Calculated properties

DFT (r2SCAN) predicts that the (110) surface of Al2SnS4 (space group I422) (remark: may be polar) has an E_surf of 0.72 J/m2.

hybrid DFT (HSE06) gives AgAl₅Se₅S₃ (space group P4̄3m, No. 215) a formation energy per atom of -0.98 eV/atom.

DFT (r2SCAN) predicts that ZrAl2Ge (space group Pmma) has a calculated energy band gap of 0.00 eV.

DFT (r2SCAN) predicts that W₁₅Ga (space group Pm3̄m, No. 221) has a density of 18.55 g/cm³, an E_coh of 7.58 eV/atom and a D(E_F) of 0.389 per eV per atom.

HSEsol gives Zn₃₅OTe₂₇S₇ (space group P1, No. 1) a density of 5.58 g/cm³ and a decomposition energy (negative if stable) of 49 meV atom⁻¹.

DFT (r2SCAN) gives ZnSc₃InGa₄TiO₁₅ (space group C2, No. 5) a high-frequency dielectric constant ε_∞ (r2SCAN) of 4.03.

hybrid DFT (HSE06) gives K₃CuTe₂ (space group R3̄c, No. 167) a formation energy per atom of -0.93 eV/atom.

r²SCAN+rVV10 predicts that cubic SrTiO₃ (space group Pm3̄m, No. 221) has a formation energy per atom of -3.53 eV/atom. As measured, it has a formation enthalpy of -1684 kJ/mol (cubic).

r²SCAN+rVV10 predicts that KLiIn₂S₄ (space group I4̄2m, No. 121) has a density of 3.16 g/cm³, a decomposition energy (negative if stable) of 127 meV atom⁻¹ and an E_coh of 3.52 eV/atom.

DFT (r2SCAN) predicts that the LiNiSn (313̄) surface (space group P2₁/m, No. 11) (spin polarization neglected) has an E_surf of 0.93 J/m2.

r²SCANh gives Ag₁₅ZnSiP₁₅N₃₂ (space group P1, No. 1) a net magnetic moment μ of 0.00 μB per atom.

DFT-PBEsol predicts that CaNiGa (space group P4/nmm, No. 129) has a modulus of elasticity in shear of 27 GPa and a Young's modulus (Y) of 69 GPa.